First-principles data

PBE+U gives Ba₂ScVO₆ (space group Fm3̄m, #225) a lattice constant a of 8.124 Å.
LAK gives RhPdO₂ (space group R3̄m, #166) (-2.4% [0001] uniaxial strain) a density of states within about 0.2 eV of the Fermi level of 0.140 states/eV per atom.
PBEsol gives ordered K₀.₅Na₀.₅Sr₀.₅Ca₀.₅Cl₃ (space group R3, #146) a formation energy of -2.26 eV/atom.
PBEsol predicts that Pb₄SnSe₅ (space group R3̄m, #166) has a volume of 28.0 Å³/atom.
SevenNet-l3i5 (machine-learned potential) gives ZnZrF₆ (zinc fluorozirconate) (space group P3̄1c, #163) a formation energy of -3.21 eV/atom.
r2SCAN gives Sc₂Sn₃N₄ (space group P3̄m1, #164) a density of states within about 0.2 eV of the Fermi level of 0.115 states/eV per atom.
HSE06 gives IrNi₃Pt₆Al₂ (space group P3m1, #156) (remark: doubtful: it includes the strain energy of another functional's geometry) a formation energy of -0.27 eV/atom.
r2SCAN gives Pd₂SiGe₂ (space group R3m, #160) a formation energy of 0.14 eV/atom.
MEAM (force field) gives Mn₃Co₂ (space group C2/c, #15) (remark: without LO-TO splitting) a highest zone-center phonon frequency of 253 cm-1.
LDA gives Mn₂Pd₃Ag₄Au₂ (space group C2/m, #12) (moments aligned ferromagnetically) a net magnetic moment of 0.77 μB/atom.
MACE-MPA-0+D3(BJ) (machine-learned potential) predicts that BaAl₂GeO₆ (space group R3̄, #148) has a shear modulus (Hill average) of 47.66 GPa, a Young's modulus (Hill average) of 126.3 GPa, an elastic constant C11 of 287.4 GPa, an elastic constant C12 of 95.49 GPa, an elastic constant C13 of 41.81 GPa and an elastic constant C33 of 187.4 GPa.
r²SCANh gives wurtzite-stannite Cu₂HgGeS₄ (at 4 GPa) a calculated band gap of 1.23 eV. Experimentally, Cu2HgGeS4 (high-temperature orthorhombic, Pmn21) at ambient pressure has a band gap of 1.6 eV.